First-principles data

Calculations on monoclinic Li2SrGeS3Se in Cm with HSE06 hybrid DFT yield an average nearest-neighbor distance at the 8-coordinate Sr site of 3.192 Å.
With AK13, we obtain for rhombohedral PbBi2S4 in R-3m a mh* (harmonic average over directions) of 0.622 mₑ.
With HSE06 hybrid DFT, we obtain for NaAgI6 in P-1 (+1.5% biaxial strain in the (001) plane) a conduction-band effective mass of 1.32 mₑ.
With r2SCAN meta-GGA, we obtain for monoclinic Pt2Cu3Au3 in P2/m (P2/m order with 67% unlike pairs) (remark: doubtful: two programs disagree under PBEsol) a refractive index at 193 nm of 1.455.
Calculations on orthorhombic NaCu3ZrSe2S2 in Cmm2 with r2SCAN meta-GGA yield a mh* (harmonic average over directions) of 0.815 mₑ and a median energy of optical excitations of 5.419 eV.
With DFT (PBEsol), we obtain for rhombohedral FeZnTi2O6 in R3 a density of states N(E) averaged over approximately EF ± 0.2 eV of 0.533 states/eV per atom, a spin polarisation in the vicinity of the Fermi level of -100 % and a largest local magnetic moment (spin contribution) of 3.506 μ_B.
Calculations on tetragonal Fe2AlSi in P4/mmm with DFT (PBEsol) yield a c13 of 150.7 GPa, a c33 of 364.1 GPa, a c44 of 158.6 GPa, a ν_VRH of 0.249, a longitudinal wave velocity of the polycrystalline aggregate of 7.967 km/s and a polycrystalline shear wave velocity of 4.605 km/s.
Calculations on Cd2Sn2STe3 in P4/mmm (on the lattice of Pb2Sn2STe3) with r2SCAN meta-GGA yield a density of states N(E) averaged over approximately EF ± 0.2 eV of 0.192 states/eV per atom.
With AM05, we obtain for hexagonal Nb3Zr3VBi2 in P-62m a density of states N(E) averaged over approximately EF ± 0.2 eV of 1.069 states/eV per atom.
With PET-OMat-S (machine-learned potential), we obtain for tetragonal Nb4Si3 in I4/mmm a bulk modulus B of 170 GPa.
With HSE06 hybrid DFT, we obtain for tetragonal PtF4 in I41md (+1.5% uniaxial strain along [110], other dimensions held) (remark: doubtful: the cell may not be fully relaxed) a conduction-band effective mass of 6.06 mₑ.
With SCAN, we obtain for triclinic PdS6Br2 in P-1 a calculated band gap of 1.3 eV.
With vdW-DF, we obtain for monoclinic ordered Ge0.5Sn0.5SSe in Cm (on the lattice of TiSnS2Se2) a calculated direct band gap of 0.648 eV.
Calculations on tetragonal Sc8Fe3RuPd4 in I4/mmm with TM yield a density of states N(E) averaged over approximately EF ± 0.4 eV of 0.402 states/eV per atom.
Calculations on monoclinic SrCd2YTe4 in P2/m with r2SCAN meta-GGA yield a Debye temperature from elastic constants of 172.9 K.
With DFT-LDA, we obtain for monoclinic SeTe in C2/m (remark: doubtful: it relaxed to a cell whose proportions differ from the given one's by over 8%) a V/N of 29 Å³/atom.